{"compound": "an O vacancy near the interface of amorphous Y2O3 on amorphous SiO2", "system": "3.0 Å into the amorphous SiO2 from interface 1, at a site bonded to 2 Si", "method": "HSE06", "remark": "one site in one model; shallow levels aren't counted; a nearby site is lower; a lower state of another sort isn't counted; includes a wider rearrangement of the stack", "most stable defect charge state with the Fermi energy at the amorphous Y2O3 valence-band edge [e]": 2, "stable charge state at the CBM of amorphous Y2O3 [e]": 0.00}